DFT results

According to HSE06 on r²SCAN geometries, cadmium-doped GaAlAs$_{2}$ (P-4m2) containing 6.8×10²⁰ cm⁻³ of substitutional Cd_Ga (6.25% of that sublattice) (ordered alloy, periodic array of neutral dopants, at the undoped r2SCAN lattice, no spin-orbit coupling) (remark: not checked against measurements) has a no. of itinerant holes per dopant atom of 1 and a calculated band gap E$_{g}$ of the undoped host of 1.825 eV. At the TASK on r²SCAN geometries level, Fd-3m Ge_(1−x)Zn_x with x = 0.781% (3.4×10²⁰ substitutional Zn atoms per cm³) (periodic array of neutral dopants, at the undoped r2SCAN lattice, no spin-orbit coupling, conduction band edge taken at L) (remark: not checked against measurements) shows a no. of itinerant holes per dopant atom of 2. According to r²SCAN on r²SCAN+rVV10 geometries, γ-polytype InSe (R3m) where P occupies 2% of the Se sites, dopant density 3.4 × 10²⁰ cm⁻³ (bulk layered crystal, periodic array of neutral dopants, site beside 3 In (in its layer's lower half, along z), at the undoped r2SCAN+rVV10 lattice, site symmetry 3m, no spin-orbit coupling) (remark: not checked against measurements; another form is close in energy, and other methods may prefer it) has a no. of itinerant holes per dopant atom of 1. According to r²SCAN, SiGe (F-43m) with Mg on 6.25% of the Ge sites (1.5×10²¹ cm⁻³) (ordered alloy, periodic array of neutral dopants, at the undoped r2SCAN lattice, no spin-orbit coupling) (remark: not checked against measurements; one dopant per cell can't show mixed charge states) has a no. of itinerant holes per dopant atom of 2.